First-principles data

We ran PBEsol on AlTi3C2 MAX phase (under biaxial strain of -1% in the (11-20) plane) and found that its mean atomic volume is 12.2 Å³/atom.
When TaLaMgBaO6 [F-43m] is calculated with PBEsol, the theoretical minimum direct band gap is 3.322 eV.
We ran HSE06 on PbRbGeO3F [P-6m2] and found that its theoretical energy gap is 4.11 eV.
When Pd3Co5 [R3m] (nonmagnetic calculation) is calculated with r²SCAN+rVV10, the theoretical energy gap is 0.00 eV.
We ran GFN1-xTB (tight binding) on Ge5Si4C [Imm2] (under biaxial strain of +0.5% in the (001) plane) and found that its DOS within ~0.2 eV of EF is 0.051 states/eV per atom, its strain energy is 0.410 meV per atom and its mean in-plane normal stress in the tension-positive convention is 0.715 GPa.
We ran HSE06 on C4H12Cl2CoN20 [P4nc] (at 8 GPa) and found that its wavenumber of the lowest-lying optical phonon at the Brillouin zone centre (negative if imaginary) is 71.73 cm⁻¹.
When Sc3GeN [Pm-3m] is calculated with WC, the DOS within ~0.2 eV of EF is 0.592 states/eV per atom.
When NiCo3Pd3 [I4mm] is calculated with r²SCAN, the DOS within ~0.2 eV of EF is 0.841 states/eV per atom, the electron spin polarization in an energy window around EF is -64.63 % and the maximum local spin moment is 2.158 μ_B.
We ran r²SCAN+SOC on SnSi4Ge4C [Cm] and found that its mean atomic volume is 19.9 Å³/atom.
When Mo4Ti5 [P-3m1] (+2.4% (10-10) biaxial strain, out-of-plane dimension fixed) is calculated with HSE06, the DOS within ~0.2 eV of EF is 0.808 states/eV per atom, the strain energy is 20.60 meV per atom and the mean in-plane normal stress in the tension-positive convention is 8.110 GPa.
We ran GLLB-SC on Cd3Zn2SeTe4 [Cm] and found that its theoretical energy gap is 1.39 eV.
When C2H6N10O2 [P-1] is calculated with B1WC, the theoretical minimum direct band gap is 4.710 eV.
When AlCuIrNb [F-43m] is calculated with r²SCAN, the mean atomic volume is 14.6 Å³/atom.
When HgMn4O5 [I4/m] (FM) is calculated with HSE06, the maximum local spin moment is 4.539 μ_B.
We ran r²SCAN on PbSnAg2Te4 [Fmm2] and found that its formation energy from the elements is -0.19 eV/atom.
We ran HSE06 on Mg4Pt2PdIn [R-3m] and found that its mean atomic volume is 16.9 Å³/atom.
We ran optPBE-vdW on TlIn3Pt4 [Fmmm] and found that its formation energy from the elements is -0.21 eV/atom.
When Al3GaInY2N7 [Cm] is calculated with PBEsol, the electron band mass is 0.26 mₑ.
When Pt5Ni4Ti [P4/mmm] is calculated with PBEsol, the DOS within ~0.2 eV of EF is 1.399 states/eV per atom, the electron spin polarization in an energy window around EF is -31.10 % and the maximum local spin moment is 0.653 μ_B.
We ran PBEsol on Ru7Co3 [C2/m] (at the lattice parameters of Co3Ni7) and found that its DOS within ~0.2 eV of EF is 0.821 states/eV per atom.
We ran PET-MAD-S 1.6 (machine-learned potential) on CuAg2SiSTe3 [Cm] (remark: without LO-TO splitting) and found that its top zone-centre optical mode is 452 cm⁻¹.
When Ta7Ti3 [C2/m] is calculated with PBEsol, the theoretical energy gap is 0.00 eV.
When 6H-SiC (sheared by +2.25% between the [1-100] and [11-20] axes) is calculated with PBEsol, the electron band mass is 0.46 mₑ. Experiment gives unstrained SiC (6H, P63mc) an electron mass of 0.61 m_e.
We ran DD-r²SCANH on C38H22 [P21/c] and found that its theoretical minimum direct band gap is 2.469 eV.